First-principles data

crystal & symmetry & system & functional & remark & electron effective mass m* [m_0] \\
\hline
LiSbOTe & R3m & - & GGA-PBEsol & - & 0.27 \\
Ge2 Sb1 Sc1 Te5 & P3m1 & +2.4% biaxial strain in the (0001) plane & GLLB-SC & - & 0.50 \\
C3 Si2 Ti1 & P3m1 & -1.5% biaxial strain in the (0001) plane & GGA-PBE & - & 0.58 \\
Al1 Ga2 O6 Sc1 & R3 & - & GGA-PBEsol & - & 0.36 \\
F6 Ir1 Tl3 & Fm$\bar{3}$m & - & GGA-PBEsol & - & 0.48 \\
ordered Hf$_{0.25}$Ti$_{0.75}$O$_2$ & C2/m & +1.5% uniaxial strain along [010] & GFN1-xTB (tight binding) & - & 1.29 \\
tin(IV) bromide & P2$_1$/c & at 6 GPa & LDA & - & 0.33 \\
Bi1 In1 Se2 Te1 & R3m & - & PBE+D3(BJ) & doubtful & 0.20 \\
ordered Zr$_{0.25}$Ti$_{0.75}$O$_2$ & C222 & +1.5% uniaxial strain along [001] & GGA-PBEsol & - & 0.63 \\
alpha-CaAlF5 & C2/c & +1.5% shear strain between [001] and [010] & PBE+D3(BJ) & - & 0.57 \\
H2 O1 Sn2 & C2/m & -0.75% biaxial strain in the (010) plane & rev-vdW-DF2 & doubtful & 0.68 \\
Ag1 Al1 Cd2 S4 & Pmn2$_1$ & - & GGA-PBEsol & - & 0.17 \\
Ca2HfSnO6 & P4/mmm & - & GGA-PBEsol & - & 0.32 \\
ordered Hf$_{0.5}$Ti$_{0.5}$Br$_{2.5}$Cl$_{1.5}$ & P1 & +3% biaxial strain in the (001) plane & PBE+D3(BJ) & doubtful & 3.84 \\
Cu1 F4 Na2 & P2$_1$/c & - & SCAN & doubtful & 5.82 \\
Al3 Ga1 In2 N6 & Cm & - & GGA-PBEsol & - & 0.20 \\